Calculated properties

Crystal & Space group & Case & Method & Remark & Result \\
\hline
cubic Sc2O3 & Ia-3 & B on O's site & r²SCAN & this charge state isn't settled & net atomic charge of B from Bader analysis, defect charge state +5 2.42 e; net atomic charge of B from Bader analysis, defect charge state +3 1.03 e; net atomic charge of B from Bader analysis, defect charge state +2 0.99 e; net atomic charge of B from Bader analysis, defect charge state 0 -0.59 e; net atomic charge of B from Bader analysis, defect charge state -1 -1.03 e; net atomic charge of B from Bader analysis, defect charge state -3 -1.97 e \\
rock salt AlN with Zn on 8.33% of the cation sites and Zr on 8.33% of the cation sites & - & stress-free, one quasi-random Al40Zn4Zr4N48 cell & r2SCAN+rVV10 & not checked against measurements & a-axis lattice constant 4.127 Å \\
the Os-rich antiphase boundary on (2 1 0) with displacement vector 1/2[1 -1 1] in CsCl-type OsAl & - & - & GGA-PBEsol & not checked against measurements & γ_APB, Δμ_Al = 0 relative to elemental Al 1.046 J m-2 \\
polar Pca2₁ phase of HfO2 with 12.5 cat.% Sc and 12.5 cat.% Ta & - & stress-free, single Hf24Sc4Ta4O64 special quasirandom structure, collective polarization reversal through the nonpolar tetragonal intermediate & r2SCAN+rVV10 & not checked against measurements; the tetragonal structure is distorted & barrier height for polarization switching 83.6 meV per formula unit; ΔE between final and initial polarization states, E_final − E_initial, with dopants kept on their original sites -0.6 meV per formula unit; ½ΔP on switching, c-axis component 54.8 μC/cm2 \\
NaTaO3 in its perovskite form & - & cell and ions fully relaxed at 0 GPa, Pnma & r2SCAN+rVV10 & not checked against measurements & fraction of O character at the top of the valence band 0.98; Ta character of the CBM 0.95; O character of the CBM 0.05 \\
a-Si3N4 with an areal density of 4.3 per nm² for NH2 and 4.3 per nm² for NH & - & RuO4 adsorbed on a full inhibitor layer of trichloro(propyl)silane (bound by Si(nPr)Cl3 + H* → SiC3H7Cl2* + HCl; 2.6 per nm²), less one molecule per cell,, supercell area of 1.16 nm² & transition-state theory on optB88-vdW//r2SCAN+rVV10 & not checked against measurements; one patch of a glass that a learned potential made; the slab has a lower form; with estimated vibrations & molecular desorption activation energy from the local Arrhenius slope at 250 °C 0.50 eV; log10 of the rate coefficient for molecular desorption in s⁻¹ at 150 °C 9.4; log10 of the rate coefficient for molecular desorption in s⁻¹ at 250 °C 10.5; log10 of the rate coefficient for molecular desorption in s⁻¹ at 350 °C 11.3 \\
Co(CH2CCH2)(CO)3/Co(0001) & - & - & RPBE//rev-vdW-DF2 & the same calculation in rev-vdW-DF2 missed its lab check & energy of formation from Co(s), CH4(g), H2O(g) and H2(g) 10.18 eV \\
a single Rh adatom at a B step (with a triangular microfacet), with Al in every second site of its edge, of Rh(111) & - & - & GGA-PBEsol & the same calculation in r2SCAN+rVV10 missed its lab check on barriers; the adatom is metastable, as it's lower once it enters or rearranges the surface; the added element's arrangement is assumed & upper-terrace diffusion barrier (hopping) 0.188 eV; step-edge diffusion barrier (hopping along the step's foot) 0.644 eV; energy barrier for an adatom at the upper step edge to hop down to the lower terrace 0.886 eV; E_ES (hopping), descent saddle relative to terrace saddle 0.366 eV; step-descent barrier by exchange, from the upper step edge 0.133 eV; ES barrier for descent by exchange, E_saddle(step) − E_saddle(terrace) -0.386 eV \\
amorphous mixed oxide of indium, gallium and zinc in the atomic proportions 1:3:6 & - & O atom (bonded to 2 In and 1 Zn; to 1 In, 1 Ga and 2 Zn without the defect; 2.03 Å from the defect) at an O vacancy (charge +2; the missing O was bonded to 2 In, 1 Ga and 1 Zn; nearest metals In at 2.0 Å, Zn at 2.2 Å, Ga at 2.3 Å, In at 2.7 Å and Zn at 3.3 Å) & r²SCAN & not checked against measurements; a learned potential made the glass; includes a lasting rearrangement of the glass; without the cell's charged background, about 0.2 eV higher per unit of positive charge; with the core hole its sign may differ & O 1s BE shift (initial state only) vs. mean O BE of the defect-free film -0.02 eV; initial-state chemical shift of the O 1s XPS binding energy from the same atom's defect-free value 0.35 eV \\
the gas-phase reaction InCp3 + H2O → InCp2(OH) + CpH & - & - & PBE0-D3(BJ) & - & absolute value of the TS imaginary frequency 909 cm⁻¹; d(O-H) of the breaking bond in the transition state 1.365 Å; d(In-C) of the breaking bond in the transition state 3.300 Å; TS C-H bond distance (bond being made) 1.300 Å; TS In-O bond distance (bond being made) 2.109 Å \\
H/Si0.5Ge0.5(100)-(2×1) with two H per dimer, one on each atom & - & surface Si atom (bonded to H, Si and Ge, and to C of the adsorbate; level with the adsorbate-free surface's top heavy atom) beside reacted CF2 (inserted into a surface Ge-Si bond), adsorption density 0.82 nm⁻² & r2SCAN ΔSCF on r2SCAN+rVV10 geometries & one random arrangement of the alloy; other products may be lower & silicon 2p3/2 ionisation energy referred to the adsorbate-free surface's vacuum level after calibration against a single measured line 104.36 eV; ΔBE(Si 2p3/2) vs. the substrate peak 0.41 eV; initial-state contribution to the Si 2p3/2 core-level shift relative to the substrate peak -0.08 eV; screening component of the substrate-referenced silicon 2p3/2 binding-energy shift 0.49 eV \\
LuIr3B2 & P6/mmm & - & GGA-PBEsol & not checked against measurements; the phonons aren't converged; the lattice has imaginary phonons at 295 K in one or more functionals & (ρ₀λ)_a, constant mean free path 26.8 ×10⁻¹⁶ Ω m²; ρλ along the c axis at constant λ 7.93 ×10⁻¹⁶ Ω m²; direction-averaged ρ₀λ product (constant mean free path approximation) 14.9 ×10⁻¹⁶ Ω m² \\
Pd2Tl & Pnma & relaxed using the r2SCAN functional, b the shortest axis and c the longest & LAK + Boltzmann transport with a constant mean free path & the same calculation in r2SCAN missed its lab check; so anisotropic that a polycrystal's value can lie far from the mean & Hall carrier density at 295 K from the absolute value of the average Hall coefficient 7.19 ×10²² cm⁻³; Hall mobility at 295 K normalized to a 1 nm mean free path 0.591 cm² V⁻¹ s⁻¹ \\
In grain-boundary diffusion in fcc Cu along the Σ5 (310)[001] symmetric tilt boundary & - & - & r²SCAN & this method missed its lab check & relative energy of substitutional In, referenced to the most stable In state there 0.00 eV; relative stability of the In_Cu–V_Cu pair (energy above the most stable In state there) 0.41 eV; ΔE of the In interstitial or interstitialcy vs. the most stable In configuration there 0.26 eV \\
the Wulff shape of θ (C2/m) Al2O3 & - & with water at a chemical potential of -1.5 eV from a free molecule's energy at 0 K, built from the faces (-201), (001), (010), (100) & r2SCAN+rVV10 & not checked against measurements & area share of the (100) faces 42 %; area share of the (001) faces 33 %; area share of the (-201) faces 5 %; area share of the (010) faces 20 % \\
unsupported (101) nanosheet comprising 5 cationic layers of t-ZrO2 (P42/nmc) & - & Miller indices referred to a 3.6 × 3.6 × 5.2 Å cell, 1 H2O adsorbed per 45 Å² surface cell on each side & one-shot HSE06 on r2SCAN+rVV10 orbitals and geometries & the same calculation in r2SCAN+rVV10 missed its lab check & surface formation energy (mean of both faces, relative to the crystal and free H2O at 0 K) 0.62 J m-2; adsorption energy per H2O relative to the bare film (negative if favorable) -1.537 eV \\
amorphous-phase TiO2 & - & reaction Ti-O + NH3 → Ti-NH2 + H-O of one molecule with one Ti-O bond, site-averaged over 3 representative bonds & r2SCAN on r2SCAN+rVV10 geometries & barely checked against measurements; a learned potential made the glass; probably about 0.2 eV too low, to judge by coupled cluster on molecules; the search is unsure in glasses with a metal; at some sites the attacked bond doesn't fully break & E(TS) − E(free molecule) − E(empty glass) 2.54 eV \\
cation-deficient wurtzite AlN with 4.17% of cation sites vacant to compensate O on 12.5% of anion sites & - & monodomain state, Al46N42O6 cell at its equilibrium lattice parameters & r²SCAN & not checked against measurements & piezoelectric stress coefficient e33 1.40 C/m2; piezoelectric stress coefficient e31 -0.68 C/m2; piezoelectric stress coefficient e15 -0.30 C/m2; effective thin-film piezoelectric coefficient e31,f -1.09 C/m2 \\
SiH4 on clean TiC(100) & - & coverage 0.82 per nm², reacted: split into SiH3 (on C and Ti) and H (on C), 1 Si-H bond opened & r2SCAN+rVV10 & this method missed its lab check; other products may be lower & adsorption energy of the reacted state relative to the gas-phase molecule (negative if exothermic) -2.08 eV \\
rhombohedral Sb2Te3 & R-3m & Cl(Te), lattice site of multiplicity 3 and Wyckoff letter a, bonded to 6 Sb, bond lengths averaging 3.17 Å & DD-RSH-CAM + a hydrogenic model with r2SCAN's band mass & an unsure finite-size correction; spin-orbit coupling matters here, and is left out; this method missed its lab check & (+1/0) level relative to the valence band maximum 0.28 eV; (+1/0) level's depth below the conduction band minimum 0.00 eV \\
gas-phase oxidative addition of SiH2Cl2 to Rh(acac) to give Rh(SiH2Cl)(acac)Cl & - & acac: acetylacetonate & ωB97X-D3(BJ) & a ground state's spin is unsure & Hirshfeld partial charge on the Rh atom of the first reactant 0.36 e \\
gas-phase negative ion formation via e⁻ + RhCl2(OH) → RhCl(OH) + Cl⁻ & - & - & r2SCAN-D4//ωB97X-D3(BJ) & not checked against measurements; a ground state's spin is unsure & minimum energy thermochemically required for the reaction at 0 K -0.86 eV \\
coherently strained Al0.25Ga0.75N on GaN(0001) & - & Ga atom (bonded to 1 H at 1.84 Å and 4 N at 1.98 to 2.04 Å; bonded to the added H; 4.2 Å into the Al0.25Ga0.75N from the interface at the Ga face (0001) of GaN) (the higher in binding energy of 2 such) at interstitial H (charge -1; 4.8 Å into the Al0.25Ga0.75N from the interface at the Ga face (0001) of GaN) in a stack & HSE06 ΔSCF & atoms' shifts narrowly missed their lab check; one small model of the interface; the alloy is an ordered stand-in; includes this model's interface dipole & ΔBE(Ga 2p) vs. the interior average of defect-free GaN -0.58 eV \\
amorphous In-Ga oxide (In:Ga = 1:5) & - & O atom (bonded to 1 In and 2 Ga; 2.70 Å from the defect) at interstitial H (charge -1; as a hydroxyl; nearest metals Ga at 2.5 Å, In at 2.6 Å, Ga at 2.7 Å, Ga at 3.0 Å and Ga at 3.1 Å) & LAK on r2SCAN geometries & such values missed their lab check; a learned potential made the glass; metals trap two of the electrons, and in HSE06 such forms are almost never as stable as charge +1 & ¹⁷O quadrupolar coupling constant C_Q 4.31 MHz \\